With PBEsol, we obtain for the (110) surface of Rh8Cu in I4/mmm (11.3 Å film) a work function Φ of 5.23 eV.
With HSE06, we obtain for a (001) slab of TaHfSi (approximately 7 Å thick, indexed in the unit cell of the ordered structure) a work function Φ of 3.22 eV.
With BEEF-vdW, we obtain for the (001) surface of FeRh4 in I4/mmm (9.2 Å film) (remark: not the ground state) a work function Φ of 5.36 eV.
With r2SCAN, we obtain for a PtTa4(100) slab in I4/m (t_film = 7.1 Å) a work function Φ of 3.72 eV.
With r2SCAN+D3(BJ), we obtain for a SnPd2Ca(100) slab in Pmmn (t_film = 11.4 Å) a work function Φ of 3.54 eV.
Calculations on a Nb2TaTiN4(110) slab in P4mm (t_film = 4.3 Å) with PBEsol yield a work function Φ of 3.17 eV.
With HSE06, we obtain for an InAgKCl6(100) slab in C2 (t_film = 10.4 Å) a work function Φ of 6.78 eV.
With HSE06, we obtain for a Ni7Pt5(001) slab in C2/m (t_film = 16.4 Å) (remark: doubtful: the cells may be in different spin or electronic states, so their differences needn't come from the stated change) a work function Φ of 4.70 eV.
With r2SCAN, we obtain for the (100) surface of LaPtAuAl5 in Imm2 (8.3 Å film) a work function Φ of 4.25 eV.
Calculations on a L21 InCu2Ce(110) slab (t_film = 4.7 Å) with PBEsol yield a work function Φ of 2.97 eV.
Calculations on the (101) surface of Cu2PSe4 in I-42m (14.5 Å film) with r2SCAN yield a work function Φ of 5.51 eV.
Calculations on an AlAu2(110) slab in Fm-3m (t_film = 8.5 Å) with rev-vdW-DF2 (remark: doubtful) yield a work function Φ of 4.95 eV.
With HSE06, we obtain for an Al4AgNi3(110) slab in P4/mmm (t_film = 10.2 Å) (remark: doubtful) a work function Φ of 4.69 eV.
Calculations on an IrWHf2O8(100) slab in Cmm2 (t_film = 10.2 Å) with HSE06 (remark: doubtful: the run may have ended in a false, metastable or unconverged electronic or spin state) yield a work function Φ of 5.77 eV.
Calculations on a HfCu2P2(11-20) slab in P-3m1 (t_film = 9.4 Å) with r2SCAN (remark: doubtful) yield a work function Φ of 4.36 eV.
Calculations on a (100) slab of Sn2ZnLu (~8 Å thick, outermost Lu replaced by Y) with r2SCAN yield a work function Φ of 3.83 eV.
With AM05, we obtain for a (100) slab of AgBa2 (~12 Å thick, outermost Ag replaced by Zn) a work function Φ of 1.10 eV.
Calculations on an InIr8(110) slab in I4/mmm (t_film = 11.6 Å) with r2SCAN+SOC yield a work function Φ of 5.46 eV.
Calculations on an AlAuV4C2(11-20) slab in P-6m2 (t_film = 4.3 Å) with r2SCAN yield a work function Φ of 4.25 eV.
With WC, we obtain for a RhSc3(110) slab in Pnma (t_film = 7.8 Å) a work function Φ of 2.87 eV.
Calculations on a Nb5Ta6(100) slab in C2/m (t_film = 17.6 Å) with HSE06 yield a work function Φ of 3.46 eV.
With r2SCAN+D3(BJ)-ATM, we obtain for an AlAu2Ca(11-20) slab in R-3m (t_film = 4.5 Å) a work function Φ of 3.03 eV.
Calculations on a Ca5Sr4Ba4(101) slab in I4/m (t_film = 5.5 Å) with SOGGA yield a work function Φ of 2.38 eV.
With r2SCAN+D3(BJ), we obtain for a 2D slab of Ni2TaS3 in P21/m (number of layers: 1) a work function Φ of 5.44 eV.